{"formula": "chalcopyrite ZnSiAs2", "xc": "Boltzmann equation in r2SCAN+rVV10", "share of the lattice thermal conductivity that is tunnelling between modes at 300 K by the Boltzmann equation in r2SCAN [%]": 0.71, "ratio of the best direction's lattice thermal conductivity to the worst's at 300 K by the Boltzmann equation in r2SCAN": 1.12, "lattice thermal conductivity in its worst direction at 300 K by the Boltzmann equation in r2SCAN [W/(m K)]": 21.16, "mean width of the phonons, as a share of their frequency, at 300 K by the Boltzmann equation in r2SCAN [%]": 0.44, "mean lattice thermal conductivity at 300 K by the Boltzmann equation in r2SCAN [W/(m K)]": 22.85, "experiment": "thermal conductivity = 0.14 W/(cm K), or 14 W/(m K) (300 K)"}
{"formula": "(1 0 2) Al2SiTe surface", "sg": "I-42d", "xc": "r2SCAN meta-GGA", "surface energy [J/m2]": 0.77}